We ran DFT-PBEsol on monoclinic tungsten titanium tin sulfide (W2TiSnS8) in C2/m, No. 12 (remark: doubtful: the cell and its end members may not have kept one structure) and found that its energy of mixing from WSnS4 and WTiS4 in the Imma structure is -10.07 meV/atom.